Computed values

Crystal & Space group & System & Functional & Remark & Result \\
\hline
TaCr3S8 & R-3m & spins up-up-down & GGA-PBEsol & - & mean distance to the nearest neighbour 2.348 Å \\
CaGe2P2 & R-3m & on the lattice of SrGe2P2 & rev-vdW-DF2 & - & mean distance to the nearest neighbour 2.631 Å; mean distance from the Ca site to its 6 nearest neighbours 2.942 Å \\
ErO8Rb3V2 & #164 & (11-20) in-plane biaxial strain of +2.4%, no out-of-plane cell relaxation & GGA-PBEsol & not the ground state & mean distance to the nearest neighbour 2.009 Å; shortest distance from Er to its first shell of neighbours 2.238 Å; longest distance from Er to its first shell of neighbours 2.273 Å \\
ordered Al0.5In0.5S & #166 & lattice parameters set to ScInS2 values & r²SCAN & - & mean distance to the nearest neighbour 2.704 Å; mean distance from the Al site to its 6 nearest neighbours 2.516 Å \\